Calculated properties

PBEsol+D3(BJ) predicts that an Inᵢ⁰ center in GaInN₂ (R3m, rhombohedral) (vs. pure elements, 28 atoms/cell) (remark: doubtful: it includes the strain energy of another functional's geometry) has an energy of formation of 4.70 eV.
PBE+D3(BJ) gives a Te_Sb⁰ center (site 3 of 6) in SSb₂Te₂ (P1, triclinic) (vs. pure elements, 30 atoms/cell) an energy of formation of 0.95 eV.
PBEsol+D3(BJ) predicts that a Liᵢ⁰ center in beta-trisilicon tetranitride (42-atom supercell, N-rich conditions) (remark: doubtful: it includes the strain energy of another functional's geometry) has an energy of formation of 1.55 eV.
DFT-r2SCAN predicts that a Vac_Al⁰ center in AlGaO₃ (R32, rhombohedral) (vs. pure elements, 40 atoms/cell) has an energy of formation of 12.91 eV.
r2SCAN+D4 predicts that a Te_Sb⁰ center (site 2 of 3) in BiSb₃SeTe₅ (Cm, monoclinic) (vs. pure elements, 30 atoms/cell) (remark: doubtful: it includes the strain energy of another functional's geometry) has an energy of formation of 0.98 eV.
AM05 predicts that a Vac_P⁰ center (next to 4 In) in AlInP₂ (P-4m2, tetragonal) (biaxially strained by -1% in the (001) plane, supercell of 32 atoms, pure-element chemical potentials) (remark: doubtful: it includes the strain energy of another functional's geometry) has an energy of formation of 2.36 eV.
PET-MAD-S 1.6 (machine-learned potential) gives a Vac_Ti⁰ center (site 1 of 2) in HfN₅Ti₂Zr₂ (Cm, monoclinic) (vs. pure elements, 30 atoms/cell) an energy of formation of 2.57 eV.
rVV10 predicts that a Vac_S⁰ center (site 2 of 7) in Mo₂S₇TeW₂ (Cm, monoclinic) (vs. pure elements, 24 atoms/cell) has an energy of formation of 3.26 eV.
DFT-r2SCAN predicts that a neutral Ta vacancy in TaSi2 (P3212) (27-atom cell, Ta-rich) has an energy of formation of 3.70 eV.
MACE-MPA-0 (machine-learned potential) predicts that a Liᵢ⁰ center in α-quartz silicon(IV) oxide (27-atom supercell, Si-rich conditions) has an energy of formation of -0.75 eV.
DFT-PBE gives a Hᵢ⁰ center in GaIn₄P₂Sb₃ (Cm, monoclinic) (vs. pure elements, 30 atoms/cell) (remark: doubtful) an energy of formation of 1.03 eV.
DFT (LDA) predicts that a neutral N vacancy in r-BN (R3m) (32-atom cell, B-rich) (remark: doubtful: it includes the strain energy of another functional's geometry) has an energy of formation of 5.42 eV.
MACE-MPA-0 (machine-learned potential) gives an Oᵢ⁰ center in O₆Pb₂ScTa (Amm2, orthorhombic) (vs. pure elements, 30 atoms/cell) an energy of formation of 0.70 eV.
DFT-PBEsol gives a Vac_O⁰ center (next to 1 Ga and 2 Ge) in alpha-Ga₄GeO₈ (vs. pure elements, 26 atoms/cell) an energy of formation of 4.34 eV.
DFT-PBEsol gives a Vac_Sb⁰ center (site 3 of 6) in Al₂AsIn₂Sb₃ (Pm, monoclinic) (vs. pure elements, 32 atoms/cell) (remark: doubtful: it includes the strain energy of another functional's geometry) an energy of formation of 2.35 eV.
DFT-PBEsol gives a Vac_Ga⁰ center (site 1 of 2) in AlGa₂In₂P₅ (Cm, monoclinic) (vs. pure elements, 30 atoms/cell) (remark: doubtful) an energy of formation of 4.19 eV.
DFT-r2SCAN predicts that a Vac_O⁰ center (site 1 of 3) in aluminum(III) oxide (R3m, rhombohedral) (35-atom supercell, Al-rich conditions) has an energy of formation of 0.83 eV.
DFT-PBEsol predicts that a Vac_Si⁰ center (next to 1 Ge and 3 Si) in Ge₅Si₇ (R3, rhombohedral) (24-atom supercell, Si-rich conditions) has an energy of formation of 3.19 eV.
PBE+D3(BJ) predicts that a Vac_Al⁰ center (site 1 of 4) in Al₄InSb₅ (Cm, monoclinic) (vs. pure elements, 30 atoms/cell) (remark: doubtful: it includes the strain energy of another functional's geometry) has an energy of formation of 2.42 eV.
DFT-PBEsol gives a Vac_Ta⁰ center (site 2 of 2) in C₄HfNbTa₂ (P2/m, monoclinic) (vs. pure elements, 32 atoms/cell) an energy of formation of 5.82 eV.
SevenNet-l3i5 (machine-learned potential) predicts that a Geᵢ⁰ center in Ge₃O₈Si (C2, monoclinic) (vs. pure elements, 24 atoms/cell) has an energy of formation of 1.22 eV.
vdW-DF-cx gives a Vac_Mo⁰ center (site 1 of 2) in Mo₃Te₈W (Imm2, orthorhombic) (vs. pure elements, 24 atoms/cell) (remark: doubtful: it includes the strain energy of another functional's geometry) an energy of formation of 2.82 eV.
DFT-PBEsol gives a Vac_Pb⁰ center in O₆Pb₂SnTi (P4mm, tetragonal) (vs. pure elements, 40 atoms/cell) an energy of formation of 4.41 eV.
PET-OMat-S (machine-learned potential) gives a neutral Cu interstitial in InAlN2 (P3m1) (36-atom cell, from the pure elements) an energy of formation of 3.43 eV.
DFT-PBEsol predicts that a Vac_Sn⁰ center in NbS₂Sn (P6₃/mmc, hexagonal) (vs. pure elements, 32 atoms/cell) (remark: doubtful: it includes the strain energy of another functional's geometry) has an energy of formation of 1.14 eV.
DFT (LDA) predicts that a Liᵢ⁰ center in Al₂AsP (P-4m2, tetragonal) (vs. pure elements, 64 atoms/cell) has an energy of formation of -0.04 eV.
DFT-PBE gives a Nb_Pt⁰ center in A15 Nb₃Pt (32-atom supercell, Pt-rich conditions) (remark: doubtful: it includes the strain energy of another functional's geometry) an energy of formation of 2.13 eV.
DFT-PBE predicts that a Ga_Se⁰ center in a sheet of gallium monoselenide (36-atom supercell, Ga-rich conditions) has an energy of formation of 1.78 eV.
SevenNet-0 (machine-learned potential) predicts that a Pt_Sb⁰ center in pyrite-type platinum diantimonide (Pa-3, cubic) (24-atom supercell, Sb-rich conditions) has an energy of formation of 2.55 eV.
DFT-PBE predicts that a neutral Ga vacancy (site 4 of 5) in Ga5Al3As8 (P3m1) (48-atom cell, from the pure elements) (remark: doubtful) has an energy of formation of 3.23 eV.
r2SCAN+rVV10 predicts that a Se_Te⁰ center in Mo₂Se₃Te (P3m1, trigonal) (vs. pure elements, 24 atoms/cell) (remark: doubtful: it includes the strain energy of another functional's geometry) has an energy of formation of -0.86 eV.
PET-OMat-S (machine-learned potential) predicts that a W_Mo⁰ center (site 1 of 2) in Mo₂Se₈TaW (Pmm2, orthorhombic) (vs. pure elements, 24 atoms/cell) (remark: doubtful: it includes the strain energy of another functional's geometry) has an energy of formation of 0.37 eV.